{"compound": "vaterite-type GdBO₃", "space_group": "C2/c, No. 15", "method": "DFT (r2SCAN)", "formation enthalpy [eV/atom]": -3.3}